r2SCAN+rVV10 gives Zn$_4$Si$_2$O$_7$(OH)$_2$·H$_2$O in Imm2, orthorhombic a volumetric mass density of 3.52 g/cm^3, an energy relative to competing phases of 17 meV/atom and a cohesive energy of 4.62 eV atom⁻¹. In experiments on it, the density is 3.4 g/cm³ (hemimorphite).